First-principles data

The $\mathrm{Vac_{In}}$–$\mathrm{Zr_{In}}$ complex in c-diindium trioxide (charge -1, spin 1/2, on the In site with 6 O at a mean 2.18 Å and the In site with 6 O at a mean 2.19 Å, about C1 symmetry, nucleus: In with 6 O at 2.12 to 2.22 Å, 2.16 Å from the atom with the most spin) was studied in PBEsol on HSE06 geometries (remark: this charge is never the stable one), where its quadrupolar coupling constant C$_{Q}$ of ¹¹⁵In equals -97.7 MHz and its ∫(ρ↑ − ρ↓) dV over the atom's Voronoi cell equals -0.005 electrons.